DFT results

KV4O10 (No. 63) | revTPSS | V spin magnetic moment ms: 0.22 μ_B
BaV6O11 (No. 194) | rVV10 | V spin magnetic moment ms: 1.30 μ_B
A15 V3Sn | optB88-vdW | V spin magnetic moment ms: 0.00 μ_B
V5Ge3 (No. 140) | vdW-DF3-opt2 | V spin magnetic moment ms: 0.00 μ_B